Simulation summary

| Crystal | System | Theory | Remark | Result |
|---|---|---|---|---|
| surface-fluorinated α-Al₂O₃(0001), 10.2 F nm⁻² | ligand transfer F* + Hhfac → hfac* + HF, which hands hfac to a top Al atom (originally bonded to 2 O and 2 F), surface area of 1.37 nm² per cell | RPBE//r2SCAN+rVV10 | not checked against measurements; the starting site has a lower form | energy of the most strongly bound state found relative to the separated reactants 0.15 eV; reaction energy from the most stable bound state found to the separated products 0.15 eV |
| 6-coordinate surface site on α-AlF₃(01-12) | ligand transfer F* + SiBr4 → Br* + SiFBr3, which hands Br to a top Al atom (originally bonded to 6 F), surface area of 1.92 nm² per cell | RPBE//r2SCAN+rVV10 | not checked against measurements | energy of the most strongly bound state found relative to the separated reactants 0.05 eV; reaction energy from the most stable bound state found to the separated products -0.02 eV |
| (010) surface of fluorinated β-Ga₂O₃, 11.6 F atoms/nm² | ligand transfer F* + SiCl4 → Cl* + SiFCl3, which hands Cl to a top Ga atom (originally bonded to 3 F and 2 O), surface area of 1.37 nm² per cell | rev-vdW-DF2//r2SCAN+rVV10 | not checked against measurements; the surface is metastable, as it has a lower form | energy of the most strongly bound state found relative to the separated reactants -1.38 eV |
| fivefold site of ScF₃(100) | ligand transfer F* + BBr3 → Br* + BFBr2, which hands Br to a top Sc atom (originally bonded to 5 F), surface area of 1.62 nm² per cell | r2SCAN+rVV10 | not checked against measurements | energy of the most strongly bound state found relative to the separated reactants -2.37 eV; reaction energy from the most stable bound state found to the separated products 1.64 eV |
| fluorinated wurtzite ZnO (10-10) surface with an F coverage of 11.9 nm⁻² | ligand transfer F* + HI → I* + HF, which hands I to a top Zn atom (originally bonded to 4 F and 1 O), surface area of 1.34 nm² per cell | HSE06-D3(BJ)//r2SCAN+rVV10 | not checked against measurements; the surface is metastable, as it has a lower form | energy of the most strongly bound state found relative to the separated reactants -1.60 eV; reaction energy from the most stable bound state found to the separated products 0.48 eV |
| β-ZrF4(100) with one added ZrF4 unit | ligand transfer F* + BCl3 → Cl* + BFCl2, which hands Cl to the added Zr atom (originally bonded to 6 F), 1.54 nm² cell | r2SCAN+rVV10 | not checked against measurements | energy of the most strongly bound state found relative to the separated reactants -0.89 eV; reaction energy from the most stable bound state found to the separated products 0.55 eV |